Computed values

With HSE, we obtain for C on Al's site next to Ca on Al's site in alpha-Al2O3 in R-3c (in its lowest form at each charge) (remark: the supercell may bias an open shell's anisotropy; a charge isn't stable at this strain; not checked against measurements) a transition level above the valence band top at -2% biaxial strain in the (001) plane (-1/-2) of 5.437 eV.